Simulation summary

With r²SCAN+rVV10, we obtain for Ca:ZrO2 in the antipolar Pbca phase, 3.12 cation% Ca, with compensating V_O on 1.56% of O sites (in-plane lattice fixed to the polar phase's (001) plane at -1% biaxial strain, most stable orientation of this phase, one Zr31CaO63 special quasirandom structure) an effective coordination of Ca atoms of 6.0, a d_mean(Ca), bond length of 2.298 angstrom, an effective coordination of Zr atoms of 6.7, a d_mean(Zr), bond length of 2.140 angstrom, an effective coordination of O atoms of 3.4 and a d_mean(O), bond length of 2.141 angstrom. With r²SCAN+rVV10, we obtain for the 8-formula-unit SrTiO3 perovskite supercell with 4 Ca substituted for Sr (one quasi-random cell, (001) film clamped to the lattice of LaNiO3, space group Pm) (remark: not checked against measurements; for one orientation of the dopants) a Ca-site ECoN of 8, a largest Ca displacement magnitude u_max from ideal positions of 0.25 angstrom, an average bond length at the Ti sites of 1.932 angstrom, a minimum bond length around Ti of 1.852 angstrom, a Ti-site ECoN of 5.7 and a largest Ti displacement magnitude u_max from ideal positions of 0.14 angstrom. Calculations on Ca-doped monoclinic Hf0.5Zr0.5O2 (P21/c) with Ca on 3.12% of cation sites and charge-compensating vacancies on 1.56% of O sites (in-plane lattice fixed to the polar phase's (111) plane at -1% biaxial strain, most stable orientation of this phase, one Zr16Hf15CaO63 special quasirandom structure) with r²SCAN+rVV10 (remark: the monoclinic phase is strongly distorted) yield an effective coordination of Ca atoms of 5.8, a d_mean(Ca), bond length of 2.281 angstrom, an effective coordination of Hf atoms of 6.3, a d_mean(Hf), bond length of 2.110 angstrom, an effective coordination of Zr atoms of 6.3 and a d_mean(Zr), bond length of 2.129 angstrom. Calculations on Ca-substituted polar orthorhombic HfO2 with Ca on 3.12% of cation sites and 1.56% of the O sites vacant to compensate it ((111) film, +3% epitaxial strain, one Hf31CaO63 SQS supercell) with r²SCAN+rVV10 yield an effective coordination of Ca atoms of 5.9, a d_mean(Ca), bond length of 2.321 angstrom, an effective coordination of Hf atoms of 6.5, a d_mean(Hf), bond length of 2.137 angstrom, an effective coordination of O atoms of 3.3 and a d_mean(O), bond length of 2.141 angstrom. With r²SCAN+rVV10, we obtain for Ca-substituted polar orthorhombic Hf0.5Zr0.5O2 with Ca on 9.38% of cation sites and 4.69% of the O sites vacant to compensate it (stress-free, Zr15Hf14Ca3O61 SQS supercell, one configuration) (remark: a more distorted form of the stress-free polar phase is lower) an effective coordination of Ca atoms of 6.5, a d_mean(Ca), bond length of 2.327 angstrom, an effective coordination of Hf atoms of 6.4, a d_mean(Hf), bond length of 2.115 angstrom, an effective coordination of Zr atoms of 6.3 and a d_mean(Zr), bond length of 2.135 angstrom. Calculations on P42/nmc tetragonal HfO2, Ca on 6.25% of cation sites, compensating O vacancies on 3.12% of O sites (in-plane lattice fixed to the polar phase's (111) plane at 0% biaxial strain, most stable orientation of this phase, one Hf30Ca2O62 special quasirandom structure) with r²SCAN+rVV10 (remark: the tetragonal cell is distorted, and is tetragonal only on average) yield an effective coordination of Ca atoms of 6.9, a d_mean(Ca), bond length of 2.385 angstrom, an effective coordination of Hf atoms of 6.7, a d_mean(Hf), bond length of 2.135 angstrom, an effective coordination of O atoms of 3.4 and a d_mean(O), bond length of 2.142 angstrom. Calculations on Ca-doped monoclinic Hf0.5Zr0.5O2 (P21/c) with Ca on 6.25% of cation sites and charge-compensating vacancies on 3.12% of O sites (in-plane lattice fixed to the polar phase's (111) plane at +2% biaxial strain, most stable orientation of this phase, one Hf15Zr15Ca2O62 special quasirandom structure) with r²SCAN+rVV10 yield an effective coordination of Ca atoms of 5.8, a d_mean(Ca), bond length of 2.290 angstrom, an effective coordination of Hf atoms of 6.6, a d_mean(Hf), bond length of 2.120 angstrom, an effective coordination of Zr atoms of 6.5 and a d_mean(Zr), bond length of 2.132 angstrom. Calculations on a (001) MgO/CaO superlattice in the rock-salt structure (P4/mmm phase, 3/1 cation-layer periodicity, no external stress) with r²SCAN+rVV10 (remark: not checked against measurements) yield a Ca-site ECoN of 5.9, a largest Ca displacement magnitude u_max from ideal positions of 0.00 angstrom and a largest O displacement magnitude u_max from ideal positions of 0.14 angstrom. With r²SCAN+rVV10, we obtain for P42/nmc tetragonal ZrO2, Ca on 6.25% of cation sites, compensating O vacancies on 3.12% of O sites (in-plane lattice fixed to the polar phase's (111) plane at +2% biaxial strain, most stable orientation of this phase, one Zr30Ca2O62 special quasirandom structure) (remark: the tetragonal cell is distorted, and is tetragonal only on average) an effective coordination of Ca atoms of 7.0, a d_mean(Ca), bond length of 2.388 angstrom, an effective coordination of Zr atoms of 6.5, a d_mean(Zr), bond length of 2.150 angstrom, an effective coordination of O atoms of 3.4 and a d_mean(O), bond length of 2.161 angstrom.